DFT results

PtHfO4 (I41md, #109)
functional: vdW-DF-cx
computed energy band gap: 1.03 eV

WTa2B6 (R-3m, #166), +2% uniaxial strain along [11-20]
functional: WC
DOS near EF (about ±0.2 eV): 0.384 states/eV per atom

MnRu5Si4 (P4/mmm)
functional: HSE
remark: not the ground state
net magnetization: 0.42 Bohr magnetons per atom

Ga2Mo2C (P63/mmc, #194), -1.6% uniaxial strain along [0001]
functional: r²SCAN
DOS near EF (about ±0.2 eV): 0.402 states/eV per atom
energy relative to the unstrained structure: 3.431 meV per atom
uniaxial tensile stress (negative in compression): -5.058 GPa

LiBC4N4 (P-43m, #215)
functional: HSE
computed energy band gap: 8.07 eV

Zn2V6N (P4/mmm, #123), on the lattice of Ni6Zn2N
functional: GGA-PBEsol
DOS near EF (about ±0.2 eV): 0.740 states/eV per atom

Al5Ag2Ta (I4/mmm, #139)
functional: TPSS
remark: doubtful: it includes the strain energy of another functional's geometry
E_f: -0.13 eV per atom

spinel Ga2ZnO4 (Fd-3m, #227)
functional: HSE
computed energy band gap: 4.35 eV

Ru2CaBaO6 (Pmn21, #31), at 7.5 GPa
functional: GGA-PBEsol
DOS near EF (about ±0.4 eV): 0.782 states/eV per atom

PdHF6 (C2/m, #12)
functional: PBEsol+DMFT
maximum PM-phase persistent d-shell moment: 0.584 μB
highest instantaneous on-site magnetic moment of the d electrons: 1.328 μB

CrB (Cmcm, #63), +4.5% shear strain between [001] and [010]
functional: PBEsol+DMFT
maximum PM-phase persistent d-shell moment: 0.211 μB
highest instantaneous on-site magnetic moment of the d electrons: 1.869 μB
mass enhancement m*/m: 1.258

PtSnS4 (P2/m, #10)
functional: HSE
computed energy band gap: 1.77 eV

Cu2GeSeS2 (Cc, #9)
functional: GGA-PBEsol
lattice constant a: 6.514 angstrom
length of lattice vector b: 11.32 angstrom
cell length c: 6.519 angstrom
theoretical density: 5.012 g cm⁻³
nearest-neighbor distance averaged over all atoms: 2.263 angstrom
lattice angle β of the conventional cell: 109.1 deg

SnMnLi2Se4 (I-4, #82), +3% biaxial strain in the (110) plane, other dimensions held
functional: GGA-PBEsol
net magnetization: 0.00 Bohr magnetons per atom

SiN2 (Pa-3, #205)
functional: HSE
computed direct band gap: 7.461 eV

W2RhAl3 (R-3m)
functional: HSE
computed energy band gap: 0.00 eV

MgSc3Pt2 (P4/mmm)
functional: SevenNet-0 (machine-learned potential)
remark: doubtful: it relaxed to a cell whose proportions differ from the given one's by over 8%
mean atomic volume: 20.0 Å³ per atom

Nb3GaN (Cmcm), +1.6% biaxial strain in the (001) plane
functional: r²SCAN
lattice constant a: 3.353 angstrom
length of lattice vector b: 10.73 angstrom
cell length c: 8.233 angstrom
theoretical density: 8.127 g cm⁻³
nearest-neighbor distance averaged over all atoms: 2.279 angstrom
minimum distance from Nb to its nearest neighbors: 2.124 angstrom

Sc4TeSe5 (C2), +2.4% uniaxial strain along [100]
functional: r²SCAN
mean atomic volume: 25.6 Å³ per atom

ZrCo2Si2 (I4/mmm, #139), +1.5% biaxial strain in the (100) plane
functional: HSEsol
computed energy band gap: 0.00 eV

Al2CoSO8 (Cmmm, #65)
functional: PBEsol+SOC
net magnetization: 0.08 Bohr magnetons per atom

Ni2CoRuSi8 (R-3m, #166), at 9 GPa
functional: PBEsol+DMFT
computed energy band gap: 0.00 eV

RuS2 (Pnnm)
functional: GGA-PBEsol
electron effective mass m*: 0.45 m0

WZnN2 (P63/mmc, #194)
functional: HSE
electron effective mass m*: 0.44 m0